Formula & Case & Functional & Remark & Segregation energy from a substitutional site in bulk Al3Sc (negative if bound) (most stable site) [eV] \\
\hline
Si substituting for Al at the Σ3 (112)[1$\bar{1}$0] symmetric tilt grain boundary in L1_2 Al$_3$Sc & solute coverage of one atom per 1.64 nm² & DFT-r2SCAN & not checked against measurements & -0.65 \\